Calculated properties

The (100) surface of VGe2 (I4/mmm) (4.9 Å film) was studied in WC (remark: doubtful: it includes the strain energy of another functional's geometry), where its surface energy γ equals 1.78 J m⁻². the (001) tetragonal yttrium rhodium aluminum germanide Y$_2$RhAl$_4$Ge$_2$ surface (#139) (9.8 Å film) was studied in DFT (PBEsol), where its surface energy γ equals 1.09 J m⁻². Within DFT (PBEsol), the (100) tetragonal intermetallic V$_5$Al$_3$ surface (#139) (9.1 Å film) is found to have a surface energy γ of 2.16 J m⁻². Within Stillinger-Weber (force field), the (010) monoclinic Hg$_2$Zn$_3$Se$_3$Te$_2$ surface (#8) (8.5 Å film) is found to have a surface energy γ of 0.66 J m⁻². Within r2SCAN meta-GGA, the (100) tetragonal Mg$_2$Cd$_3$Se$_2$Te$_3$ surface (#119) (6.7 Å film) is found to have a surface energy γ of 0.37 J m⁻². the (11-20) hexagonal scandium antimonide ScSb surface (#194) (6.1 Å film) was studied in mBEEF (remark: doubtful: it includes the strain energy of another functional's geometry), where its surface energy γ equals 1.11 J m⁻². the (10-10) hexagonal intermetallic V$_2$W surface (#194) (4.2 Å film) was studied in HSE06 hybrid DFT (remark: doubtful: it includes the strain energy of another functional's geometry), where its surface energy γ equals 3.42 J m⁻². Experiment gives CdO (Fm-3m) a mean surface energy of 0.5 J/m² (rough surface enthalpy from heat of dissolution of powder, heat of solution calorimetry). The (0001) surface of CdO (P63/mmc) (7.1 Å film) was studied in PET-OMat-S (machine-learned potential), where its surface energy γ equals 0.45 J m⁻². Within PET-MAD-S 1.6 (machine-learned potential), the (001) monoclinic intermetallic Ba$_2$Ca$_3$Ag$_2$ surface (#12) (8.8 Å film) is found to have a surface energy γ of 0.53 J m⁻². the (0001) hexagonal Ir surface (#194) (11.1 Å film) was studied in PET-MAD-S 1.6 (machine-learned potential), where its surface energy γ equals 2.61 J m⁻². Within PET-MAD-S 1.6 (machine-learned potential), the (100) tetragonal calcium ruthenium copper silicide CaRuCuSi$_2$ surface (#119) (9.9 Å film) is found to have a surface energy γ of 1.54 J m⁻². Within DFT-LDA, the (110) orthorhombic intermetallic TiV$_3$ surface (#63) (9.9 Å film) (remark: doubtful: it includes the strain energy of another functional's geometry) is found to have a surface energy γ of 2.46 J m⁻². the (11-20) trigonal intermetallic Mg$_2$Pd$_4$In$_3$ surface (#164) (9.1 Å film) was studied in r²SCAN+SOC (remark: doubtful: it includes the strain energy of another functional's geometry), where its surface energy γ equals 0.92 J m⁻². Within HSE06 hybrid DFT, the (101) tetragonal intermetallic Mg$_4$AlSn surface (#123) (7.7 Å film) (remark: doubtful: it includes the strain energy of another functional's geometry) is found to have a surface energy γ of 0.45 J m⁻². Within r2SCAN meta-GGA, the (0001) trigonal scandium aluminum silicide ScAl$_2$Si$_2$ surface (#164) (18.5 Å film) is found to have a surface energy γ of 1.00 J m⁻². Within DFT-LDA, the (001) tetragonal intermetallic RhCo$_4$ surface (#139) (8.7 Å film) (remark: doubtful: it includes the strain energy of another functional's geometry) is found to have a surface energy γ of 3.48 J m⁻².